Within MACE-MPA-0+D3(BJ) (machine-learned potential), O4SiSn (P1) is found to have an excess enthalpy over a mechanical mixture of I-4 SnO2 and I-4 SiO2 of 5.533 meV atom⁻¹.